With DFT-r2SCAN, we obtain for tetragonal Ti4Mo (I4/m) an energy of formation of -0.03 eV/atom.
Calculations on orthorhombic Al4N2PAs (Amm2) with r2SCAN+rVV10 yield a reflectance at 589 nm of 20.77 %, a refractive index at 589 nm of 2.653, an extinction coefficient at 589 nm of 0.222, a refractive index at 193 nm of 2.688 and an extinction coefficient at 193 nm of 2.235.
Calculations on orthorhombic YZrCoNiAl (Pmm2) (2/2 superlattice) with DFT (LDA) (remark: doubtful: it includes the strain energy of another functional's geometry) yield an energy of formation of -0.46 eV/atom.
With PET-OMat-S (machine-learned potential), we obtain for orthorhombic Au4CuIn (Cmmm) a volume of 17.8 Å³/atom.